First-principles data

vdW-DF3-opt1 predicts that rhombohedral InGa2B2As5 [R3m] (P = 6 GPa) has a calculated band-gap energy of 0.00 eV.